{"formula": "monoclinic Co4NiPt3", "sg": "No. 8", "case": "on the lattice of Co4PdPt3", "xc": "r2SCAN", "density of states N(E) averaged over approximately E_F ± 0.2 eV [states/eV per atom]": 0.740, "spin polarization near the Fermi level [%]": -63.58, "max. atomic spin moment m_s [μB]": 2.117}
{"formula": "tetragonal Hf4NbFe5", "sg": "No. 123", "case": "spins ferromagnetic", "xc": "PBEsol", "cell length a [angstrom]": 3.078, "unit-cell edge length c [angstrom]": 15.40, "mass per unit volume [g/cm3]": 12.37, "mean NN distance [angstrom]": 2.656}
{"formula": "tetragonal mercurous iodide", "sg": "No. 139", "case": "-3% biaxial strain in the (001) plane", "xc": "rev-vdW-DF2", "strain energy [meV/atom]": 6.244, "⟨σ_∥⟩ (tension positive) [GPa]": -0.996}
{"formula": "SrPdIn3Ga", "sg": "Cm", "xc": "r2SCAN", "V/N [Å³ per atom]": 23.4}